We ran scalar-relativistic Hartree-Fock on an isolated neutral Cs–Cs atom pair (lowest electronic state found, unrestricted calculation) (remark: unlike r2SCAN's) and found that its number of excess majority-spin electrons at a distance of 0.35 Å is 2, its number of excess majority-spin electrons at a distance of 0.7 Å is 0.00, its number of excess majority-spin electrons at a distance of 1.1 Å is 2, its number of excess majority-spin electrons at a distance of 1.2 Å is 2, its number of excess majority-spin electrons at a distance of 1.3 Å is 2 and its number of excess majority-spin electrons at a distance of 1.4 Å is 4. We ran scalar-relativistic CCSD(T) on the isolated neutral K–Y diatomic system (lowest electronic state found, unrestricted calculation) (remark: unlike r2SCAN's) and found that its number of excess majority-spin electrons at a distance of 0.6 Å is 0.00, its number of excess majority-spin electrons at a distance of 1 Å is 0.00, its number of excess majority-spin electrons at a distance of 1.2 Å is 2 and its number of excess majority-spin electrons at a distance of 1.3 Å is 2. We ran scalar-relativistic LDA on the isolated neutral La–Lu diatomic system (lowest electronic state found, unrestricted calculation) (remark: unlike r2SCAN's) and found that its number of excess majority-spin electrons at a distance of 0.6 Å is 2, its number of excess majority-spin electrons at a distance of 0.7 Å is 2, its number of excess majority-spin electrons at a distance of 1.3 Å is 0.00, its number of excess majority-spin electrons at a distance of 2.4 Å is 0.00 and its number of excess majority-spin electrons at a distance of 2.6 Å is 2. We ran scalar-relativistic PBE0 on an isolated pair of neutral Ti and Tl atoms (lowest electronic state found, spin-unrestricted) (remark: unlike r2SCAN's) and found that its number of excess majority-spin electrons at a distance of 1.8 Å is 5. When an isolated neutral La–La atom pair (lowest electronic state found, unrestricted calculation) is calculated with scalar-relativistic LDA (remark: unlike r2SCAN's), the number of excess majority-spin electrons at a distance of 0.4 Å is 2, the number of excess majority-spin electrons at a distance of 2 Å is 0.00 and the number of excess majority-spin electrons at a distance of 2.6 Å is 0.00. When the isolated neutral K–Hg diatomic system (lowest electronic state found, unrestricted calculation) is calculated with scalar-relativistic r2SCAN, the number of excess majority-spin electrons at a distance of 1.3 Å is 1, the number of excess majority-spin electrons at a distance of 1.4 Å is 1, the number of excess majority-spin electrons at a distance of 1.5 Å is 1, the number of excess majority-spin electrons at a distance of 1.6 Å is 1, the number of excess majority-spin electrons at a distance of 1.8 Å is 1 and the number of excess majority-spin electrons at a distance of 2 Å is 1. We ran scalar-relativistic CCSD(T) on an isolated pair of neutral Al and Br atoms (lowest electronic state found, spin-unrestricted) (remark: unlike r2SCAN's) and found that its number of excess majority-spin electrons at a distance of 0.3 Å is 2, its number of excess majority-spin electrons at a distance of 0.45 Å is 2 and its number of excess majority-spin electrons at a distance of 0.5 Å is 2. We ran scalar-relativistic CCSD(T) on the isolated neutral Co–Ir diatomic system (lowest electronic state found, unrestricted calculation) (remark: less sure, as one determinant describes the pair poorly; unlike r2SCAN's) and found that its number of excess majority-spin electrons at a distance of 1.5 Å is 2. We ran scalar-relativistic ωB97M-V on the isolated neutral He–Co diatomic system (lowest electronic state found, unrestricted calculation) (remark: unlike r2SCAN's) and found that its number of excess majority-spin electrons at a distance of 1.4 Å is 1. We ran scalar-relativistic r2SCAN on the isolated neutral Cr–Ga diatomic system (lowest electronic state found, unrestricted calculation) and found that its number of excess majority-spin electrons at a distance of 1.2 Å is 3 and its number of excess majority-spin electrons at a distance of 2.4 Å is 5. When an isolated pair of neutral N and Pt atoms (lowest electronic state found, spin-unrestricted) is calculated with scalar-relativistic CCSD(T) (remark: unlike r2SCAN's), the number of excess majority-spin electrons at a distance of 0.4 Å is 1. We ran scalar-relativistic r2SCAN on the isolated neutral Mg–Lu diatomic system (lowest electronic state found, unrestricted calculation) (remark: spin-contaminated, so the true ground state's may differ) and found that its number of excess majority-spin electrons at a distance of 2 Å is 1, its number of excess majority-spin electrons at a distance of 2.2 Å is 1, its number of excess majority-spin electrons at a distance of 2.6 Å is 1 and its number of excess majority-spin electrons at a distance of 2.8 Å is 1. We ran scalar-relativistic Hartree-Fock on an isolated pair of neutral V and Co atoms (lowest electronic state found, spin-unrestricted) (remark: unlike r2SCAN's) and found that its number of excess majority-spin electrons at a distance of 1.1 Å is 0.00 and its number of excess majority-spin electrons at a distance of 1.8 Å is 0.00. We ran scalar-relativistic r2SCAN on the isolated neutral Au–Bi diatomic system (lowest electronic state found, unrestricted calculation) and found that its number of excess majority-spin electrons at a distance of 0.45 Å is 0.00, its number of excess majority-spin electrons at a distance of 0.5 Å is 0.00, its number of excess majority-spin electrons at a distance of 0.7 Å is 0.00, its number of excess majority-spin electrons at a distance of 0.8 Å is 0.00, its number of excess majority-spin electrons at a distance of 0.9 Å is 0.00 and its number of excess majority-spin electrons at a distance of 1 Å is 0.00. We ran scalar-relativistic MP2 on the isolated neutral P–W diatomic system (lowest electronic state found, unrestricted calculation) (remark: unlike r2SCAN's) and found that its number of excess majority-spin electrons at a distance of 1.3 Å is 3. We ran scalar-relativistic PBE0 on the isolated neutral Cr–Ni diatomic system (lowest electronic state found, unrestricted calculation) (remark: unlike r2SCAN's) and found that its number of excess majority-spin electrons at a distance of 0.9 Å is 2 and its number of excess majority-spin electrons at a distance of 1.2 Å is 2.